First-principles data

Compound & System & Method & Remark & Segregation energy from interstitial solution in bulk tungsten to the energetically most favourable site (negative if bound) [eV] \\
\hline
B impurity at the bcc-W Σ13(510)[001] STGB & A = 0.77 nm² per solute & GGA-PBEsol & the same calculation in r2SCAN missed its lab check & -4.68 \\